Computed values

PBE+SOC gives Ag$_{2}$CuSn (Pmn2$_{1}$) a density of states N(E) averaged over approximately E$_{F}$ ± 0.2 eV of 0.257 states/eV per atom.
r²SCAN predicts that AlRhRuTa (P4mm) (at the lattice parameters of TaRuCoAl) has a density of states N(E) averaged over approximately E$_{F}$ ± 0.2 eV of 0.624 states/eV per atom and an average Fermi velocity of 3.397 10⁵ m/s.